Computed values

bare bixbyite In2O3(111) surface, reaction In* + GaCl3(g) → [1 Ga in In's place]* + InCl3(g) at a top In atom (originally bonded to 5 O), periodic surface cell, 1.78 nm² in area; HSE06-D3(BJ)//r2SCAN+rVV10 (remark: not checked against measurements); ΔE_rxn of the conversion: 0.27 eV
(100)-oriented MgO with a clean surface, reaction Mg* + SiCl4(g) → [1 Si in Mg's place, with 2 Cl adsorbed]* + MgCl2(g) at a top Mg atom (originally bonded to 5 O), periodic surface cell, 1.41 nm² in area; r2SCAN+rVV10 (remark: not checked against measurements); ΔE_rxn of the conversion: -0.30 eV
unmodified α-Al2O3(0001) surface, reaction Al* + MoF6(g) → [1 Mo in Al's place, with 3 F adsorbed]* + AlF3(g) at a top Al atom (originally bonded to 3 O), periodic surface cell, 1.37 nm² in area; r2SCAN+rVV10 (remark: not checked against measurements); ΔE_rxn of the conversion: -4.12 eV
bare β-Ga2O3(010), reaction Ga* + SiBr4(g) → [1 Si in Ga's place, with 1 Br adsorbed]* + GaBr3(g) at a top Ga atom (originally bonded to 3 O), 1.37 nm² cell; r2SCAN+rVV10 (remark: not checked against measurements; the surface is metastable, as it has a lower form); ΔE_rxn of the conversion: -3.78 eV